Simulation summary

Within HSE06 on r²SCAN geometries, an O atom (bonded to 4 In; 3.52 Å from the defect) at an O vacancy holding two H (charge 0; as two H on metals; the missing O was bonded to 2 In and 2 Zn; nearest metals In at 1.9 Å, In at 2.2 Å, Zn at 2.3 Å, Zn at 2.3 Å and Ga at 3.4 Å) in InGaZnO₄ in a low-density amorphous state at 5.24 g/cm³ (remark: such values missed their lab check; a learned potential made the glass) is found to have an oxygen-17 quadrupolar coupling C_Q of -2.34 MHz.